Calculated properties

crystal, symmetry, theory, result
CrPd8Au2, C2/m, r2SCAN, mean atoms-in-molecules (AIM) basin volume for Cr 10.6 Å³; mean atoms-in-molecules (AIM) basin volume for Pd 15.4 Å³; mean atoms-in-molecules (AIM) basin volume for Au 17.2 Å³
Ca3Mg2Zn7, R-3m, r2SCAN, interband ε_2 at 0.5 eV 79; interband ε_2 at 0.75 eV 51; interband ε_2 at 1 eV 43; interband ε_2 at 1.25 eV 30; interband ε_2 at 1.5 eV 23; interband ε_2 at 2 eV 13
MgAg3Au, Cmcm, r2SCAN, Ag 4d partial density of states at the Fermi level per eV per Ag atom 0.036; Au 5d partial density of states at the Fermi level per eV per Au atom 0.046
KPaP2, R-3m, r2SCAN+rVV10, K 3p orbital occupancy per atom 6.0; DOS-weighted average of E − E_VBM over occupied K 3p states -13.41 eV; Pa 6d orbital occupancy per atom 2.9; Pa 5f orbital occupancy per atom 1.6; DOS-weighted average of E − E_VBM over occupied Pa 5f states -0.54 eV; P 3p orbital occupancy per atom 3.7
RbCuZrSe2S, Cmcm, r2SCAN shifted to the HSE06 gap, "refractive index along the a axis at 589 nm 3.47; n (E ∥ b, λ = 589 nm) 2.64; refractive index along the c axis at 589 nm 3.55"
CaIrSn3, I4mm, r2SCAN, average partial charge on calcium by Bader partitioning 1.45 e; average partial charge on iridium by Bader partitioning -1.47 e; average partial charge on tin by Bader partitioning 0.01 e
Ca4AgAu2, Cm, r2SCAN, Fermi-level density of states 0.56 per eV per atom
Y3ScC2, C2/m, r2SCAN+rVV10, C46 -22.3 GPa
C10H10ClN3O2S, P-1, r2SCAN+rVV10, nearest-neighbour C–H distance 1.08 Å; nearest-neighbour O–N distance 1.23 Å; nearest-neighbour C–N distance 1.32 Å; nearest-neighbour C–S distance 1.73 Å; nearest-neighbour C–Cl distance 1.81 Å
Pd3VS4, P-43m, r2SCAN, volume-specific absorption cross-section σ_abs/V of a small sphere in H₂O (400–700 nm) 18 μm²/μm³; volume-specific absorption cross-section σ_abs/V of a small sphere in H₂O (700–1350 nm) 7.9 μm²/μm³
YFePt6, P4/mmm, r2SCAN, computed fundamental gap including spin–orbit effects 0.00 eV
Ca3AuGe3, C2/m, r2SCAN, shortest Ge–Ge distance 2.50 Å; nearest-neighbour Au–Ge distance 2.61 Å; nearest-neighbour Ca–Ge distance 3.09 Å
Ni2MnIn, Fm-3m, r2SCAN, reflectance at 450 nm 35 %; reflectance at 550 nm 52 %; reflectance at 633 nm 51 %; reflectance at 650 nm 51 %
Sr2FeHfO6, P4/mmm, r2SCAN+U, average partial charge on strontium by Bader partitioning 1.64 e; average partial charge on iron by Bader partitioning 1.96 e; average partial charge on hafnium by Bader partitioning 2.68 e; average partial charge on oxygen by Bader partitioning -1.32 e
Ba2PdP3, P2_1/c, r2SCAN+rVV10, C46 -3.6 GPa
Sc2PdGa2, P4/mbm, r2SCAN, V/N 18.0 Å³/atom